DFT results

1. rutile TiO2 supercell (8 formula units) containing 1 interstitial H plus 1 Al substituting for Ti, (110) film with in-plane lattice fixed to MoO2, most favorable arrangement found, P1 symmetry, a ≤ b in the ideal rutile frame: DFT (LDA) (remark: the same calculation in r2SCAN+rVV10 missed its lab check; r2SCAN+rVV10 missed a lab check of how strain shifts anatase's soft mode; undoped rutile TiO2 comes out much too soft) soft-mode frequency along a 156 cm-1, soft-mode frequency along b 179 cm-1, soft-mode frequency along c 126 cm-1, soft-mode share of the ionic permittivity along a 0.11, soft-mode share of the ionic permittivity along b 0.22, soft-mode share of the ionic permittivity along c 0.20